DFT results

Compound & Space group & Case & Method & Computed bandgap [eV] \\
\hline
tetragonal Ge2Si & I4_1/amd & under biaxial strain of +3% in the (001) plane, other dimensions fixed & HSE06@PBE & 0.70 \\